DFT results

Formula & Space group & Case & Method & Remark & Result \\
\hline
white tin (Sn) & - & biaxial ε$_∥$ = +1.5%, (001) plane & GGA-PBEsol & - & density of states within about 0.2 eV of the Fermi level 0.476 states/eV per atom; mean Fermi velocity 12.83 10⁵ m/s; energy relative to the unstrained cell 3.695 meV/atom; mean in-plane stress, positive in tension 1.584 GPa \\
TiCl2 & P-3m1 & - & r2SCAN+rVV10 & - & density of states within about 0.2 eV of the Fermi level 0.440 states/eV per atom; mean Fermi velocity 3.437 10⁵ m/s; spin polarisation near the Fermi level 69.21 %; largest spin moment on one atom 1.413 μB \\
Cd2SSe & R-3m & on the lattice of Hg2SSe & WC & doubtful & density of states within about 0.2 eV of the Fermi level 0.119 states/eV per atom \\
Pd3Al & Pm-3m & - & GGA-PBEsol & - & density of states within about 0.2 eV of the Fermi level 0.804 states/eV per atom; mean Fermi velocity 3.524 10⁵ m/s \\
SiGe & P63/mmc & - & SCAN & doubtful & density of states within about 0.2 eV of the Fermi level 0.333 states/eV per atom \\
Pd3Ge & Pm-3m & - & GGA-PBEsol & doubtful & density of states within about 0.2 eV of the Fermi level 0.265 states/eV per atom \\
IrPdNi2Si4 & Pm & - & TPSS & - & density of states within about 0.2 eV of the Fermi level 0.240 states/eV per atom \\
rhombohedral Fe$_3$TeO$_6$ & R3 & - & GGA-PBEsol & - & density of states within about 0.2 eV of the Fermi level 0.700 states/eV per atom; spin polarisation near the Fermi level -48.16 %; largest spin moment on one atom 3.592 μB \\